O₅Sc₂Se (Aem2)
functional: r²SCAN+D3(BJ)
calculated density: 4.219 g cm⁻³
mean nearest-neighbor separation: 1.841 angstrom
a-axis lattice constant: 10.18 angstrom
cell parameter along the b axis: 15.23 angstrom
lattice constant c: 5.057 angstrom
mean distance between the Sc site and its first-shell neighbors: 2.028 angstrom